Al3GaGeO8 (space group Cm, No. 8) by DFT-HSE06 (remark: doubtful: it includes the strain energy of another functional's geometry) => energy of mixing from Ga4GeO8 and Al4GeO8 in the C2/m structure 9.374 meV/atom